Simulation summary

When SrCaPt<sub>2</sub>Ga (space group Imm2, no. 44) is calculated with DFT-r2SCAN, the average volume per atom is 22 A^3/atom.
When CsRbH<sub>4</sub>N<sub>2</sub> (space group Pm, no. 6) (+3% biaxial (001) strain at constant perpendicular cell length) is calculated with DFT-r2SCAN, the calculated E<sub>g</sub> is 2.4 eV.
When Hf<sub>2</sub>ZrTeS<sub>4</sub>Se (space group Cm, no. 8) is calculated with rVV10, the average volume per atom is 25 A^3/atom.
We ran DFT-PBEsol on BaCuBiTe<sub>3</sub> (space group P2<sub>1</sub>/m, no. 11) and found that its K<sub>0</sub> is 33 GPa.
When RbTe (space group Pbam, no. 55) is calculated with DFT-HSE06, the calculated E<sub>g</sub> is 1.6 eV.
We ran DFT-PBEsol on Cs<sub>2</sub>SrI<sub>3</sub>Cl (space group Immm, no. 71) (remark: without LO-TO splitting) and found that its ω<sub>max</sub>(Γ) is 246 1/cm.
When TiPdAl (space group P6<sub>3</sub>/mmc, no. 194) (-1% (0001) biaxial strain) is calculated with WC, the calculated E<sub>g</sub> is 0.0 eV.
When K<sub>2</sub>Ba<sub>2</sub>BiSb (space group P-4m2, no. 115) ((1,1) superlattice) is calculated with TASK, the calculated E<sub>g</sub> is 2.5 eV.